- trigonal ordered WS0.75Se1.25 (P3m1, no. 156), P3m1 site ordering, fraction of unlike pairs = 10%: PBE+D3(BJ) volume 18.9 Å^3/atom
- TiSiO4 (Cmmm), +2% biaxial strain in the (001) plane, other dimensions held: PBEsol E_strain 10.90 meV atom⁻¹, average in-plane stress (tensile positive) 9.539 GPa